[PBEsol] ZrTaGaC (P-6m2): density of states within about 0.4 eV of the Fermi level = 0.384 states/eV per atom
[r2SCAN] In4HgTe3 (P2/c): density of states within about 0.4 eV of the Fermi level = 0.331 states/eV per atom